{"compound": "surface reaction SiF₃CH₃_ads → CH₃_ads + SiF₃_ads on tetragonal WSi₂(112), Si termination", "method": "harmonic transition-state theory on rev-vdW-DF2", "remark": "this method missed its lab check on barriers", "log10 of the forward rate constant in s⁻¹ (200 °C)": -3.9, "log10 of the forward rate constant in s⁻¹ (300 °C)": -1.2, "log10 of the forward rate constant in s⁻¹ (400 °C)": 0.7, "log10 of the backward rate constant in s⁻¹ (300 °C, per site at unit coverages)": -8.8, "log10 of the reaction probability per collision from the gas (300 °C)": -14.4}
{"compound": "gas-phase reaction Sn(tBu)4 → SnH(tBu)3 + Me2C=CH2", "method": "ωB97M-V//PBE0-D3(BJ)", "remark": "not checked against measurements", "activation enthalpy at 298 K (one step) [kJ/mol]": 348.0, "Gibbs energy of activation at 298 K and 1 bar (one step) [kJ/mol]": 339, "Gibbs energy of activation at 500 K and 1 bar (one step) [kJ/mol]": 334, "Gibbs energy of activation at 700 K and 1 bar (one step) [kJ/mol]": 329}